DFT results

CaHCl, sheet | PBE+SOC | ionization potential (IP) 6.4 eV
NbW2C3 (niobium tungsten carbide) (space group P-6m2), P3m1 atomic arrangement with 33% mixed pairs | GGA-PBEsol | V/N 12 Å³/atom
GaS (gallium monosulfide), 2D sheet | r²SCAN | calculated lowest direct band-gap energy E_dir 2.917 eV
ordered In0.25Sc0.5Al0.25N (space group P-4m2), (001)-plane biaxial strain: +1.5% | DFT-LDA | V/N 13 Å³/atom
MoSeTe (space group R3m), (0001)-plane biaxial strain: +1.2% | PBE+D3(BJ) | minimum optical phonon frequency ω_min at the Γ point (imaginary modes negative) 138.2 cm^-1
Ag3Sn4 (space group I4/mmm), on the lattice of Ag3In4 | DFT-LDA | calculated energy band gap 0.0 eV
GeSe (germanium(II) selenide) (space group P6_3mc), P = 2 GPa | GGA-PBEsol (remark: doubtful: the gap is so narrow that the bands may be inverted) | me* 1.09 mₑ
Cs2Ge2Cl3Br3 (space group Cm) | MACE-MPA-0 (machine-learned potential) | V/N 37 Å³/atom